DFT results

Measurements on Bi2Se2Te (R-3m) find a density of 7.94 g/cm³ (tetradymite structure, from X-ray cell) and a = 4.218, c = 29.24 Å (tetradymite type). We ran rev-vdW-DF2 on skippenite (Bi2Se2Te) in R-3m and found that its density ρ is 7.589 g/cc, its nearest-neighbor distance averaged over all atoms is 2.968 angstrom, its unit-cell parameter a is 4.265 angstrom, its unit cell dimension c is 29.31 angstrom and its ⟨d⟩ from the Bi site to its 6 NNs is 3.075 angstrom. We ran r2SCAN+rVV10 on AuS2 in Fmmm and found that its density ρ is 6.535 g/cc, its nearest-neighbor distance averaged over all atoms is 2.332 angstrom, its unit-cell parameter a is 3.549 angstrom, its unit cell dimension c is 10.91 angstrom and its ⟨d⟩ from the S site to its 2 NNs is 2.332 angstrom. We ran PBEsol on MnCo2Pt3Ni2 in P4mm and found that its density ρ is 14.67 g/cc, its nearest-neighbor distance averaged over all atoms is 2.536 angstrom, its unit-cell parameter a is 2.663 angstrom and its ⟨d⟩ from the Mn site to its 12 NNs is 2.502 angstrom. When MgCd3S2Se2 in P3m1 is calculated with PBEsol, the density ρ is 4.690 g/cc, the nearest-neighbor distance averaged over all atoms is 2.534 angstrom, the unit-cell parameter a is 4.183 angstrom, the unit cell dimension c is 13.63 angstrom and the ⟨d⟩ from the Cd site to its 4 NNs is 2.586 angstrom. In experiments on Cr3Ga (Pm-3n), a = 4.645 Å (Cr3Si type). When Cr3Ga in Pm-3n is calculated with PBEsol, the density ρ is 8.037 g/cc, the nearest-neighbor distance averaged over all atoms is 2.334 angstrom, the unit-cell parameter a is 4.535 angstrom and the ⟨d⟩ from the Ga site to its 12 NNs is 2.535 angstrom. Measurements on Co (P63/mmc) find a density of 8.71 g/cm³ (288 to 293 K). Measurements on Co (bct (tetragonally distorted bcc), I4/mmm) find a = 2.87, c = 2.792 Å (pseudomorphic strained film on Fe(001), up to 15 A thick, quantitative LEED). We ran LDA on cobalt metal in I4/mmm and found that its density ρ is 9.592 g/cc, its nearest-neighbor distance averaged over all atoms is 2.371 angstrom, its unit-cell parameter a is 2.821 angstrom, its unit cell dimension c is 2.564 angstrom and its ⟨d⟩ from the Co site to its 10 NNs is 2.410 angstrom. When RuCu in Pm-3m is calculated with LDA, the density ρ is 11.28 g/cc, the nearest-neighbor distance averaged over all atoms is 2.506 angstrom, the unit-cell parameter a is 2.894 angstrom and the ⟨d⟩ from the Cu site to its 8 NNs is 2.506 angstrom. We ran PBE on Pt4NiGe5 in P3m1 and found that its density ρ is 11.32 g/cc, its nearest-neighbor distance averaged over all atoms is 2.507 angstrom, its unit-cell parameter a is 3.932 angstrom, its unit cell dimension c is 13.18 angstrom and its Ge-site bond distance averaged over the first neighbor shell is 2.629 angstrom. We ran PBEsol on RuCo2Pt3Ni2 in P4mm and found that its density ρ is 15.17 g/cc, its nearest-neighbor distance averaged over all atoms is 2.579 angstrom, its unit-cell parameter a is 2.644 angstrom and its ⟨d⟩ from the Ru site to its 12 NNs is 2.569 angstrom. We ran r²SCAN on WMoS3O in P1 and found that its density ρ is 6.777 g/cc, its nearest-neighbor distance averaged over all atoms is 2.202 angstrom, its unit-cell parameter a is 6.111 angstrom, its b-axis lattice constant is 6.175 angstrom and its unit cell dimension c is 6.560 angstrom. When B3Al3As3Bi2Sb in Cm is calculated with PBE, the density ρ is 5.505 g/cc, the nearest-neighbor distance averaged over all atoms is 2.262 angstrom, the unit-cell parameter a is 6.828 angstrom, the b-axis lattice constant is 11.83 angstrom, the unit cell dimension c is 6.941 angstrom and the lattice parameter β (conventional cell) is 109.1 deg. When Al3N2As in P3m1 is calculated with PBE, the density ρ is 3.648 g/cc, the nearest-neighbor distance averaged over all atoms is 1.999 angstrom, the unit-cell parameter a is 3.322 angstrom, the unit cell dimension c is 8.755 angstrom and the ⟨d⟩ from the As site to its 4 NNs is 2.388 angstrom. When HfZrSi2O8 in I-4m2 is calculated with PBE, the density ρ is 5.676 g/cc, the nearest-neighbor distance averaged over all atoms is 1.720 angstrom, the unit-cell parameter a is 6.646 angstrom, the unit cell dimension c is 6.012 angstrom and the ⟨d⟩ from the Zr site to its 8 NNs is 2.214 angstrom. We ran LDA on HfTiN2 in P4/mmm and found that its density ρ is 10.31 g/cc, its nearest-neighbor distance averaged over all atoms is 2.171 angstrom, its unit-cell parameter a is 3.072 angstrom, its unit cell dimension c is 4.343 angstrom and its ⟨d⟩ from the Ti site to its 6 NNs is 2.172 angstrom. We ran r²SCAN on MoTi2Al6 in C222 and found that its density ρ is 4.057 g/cc, its nearest-neighbor distance averaged over all atoms is 2.651 angstrom, its unit-cell parameter a is 4.952 angstrom, its b-axis lattice constant is 8.483 angstrom, its unit cell dimension c is 6.891 angstrom and its ⟨d⟩ from the Mo site to its 10 NNs is 2.754 angstrom. When MgSnO3 (R-3) is measured, a = 5.234 Å (rhombohedral). When ilmenite-type MgSnO3 in R-3 is calculated with PBEsol, the density ρ is 5.592 g/cc, the nearest-neighbor distance averaged over all atoms is 2.045 angstrom, the unit-cell parameter a is 5.279 angstrom, the unit cell dimension c is 14.10 angstrom and the ⟨d⟩ from the Sn site to its 6 NNs is 2.090 angstrom.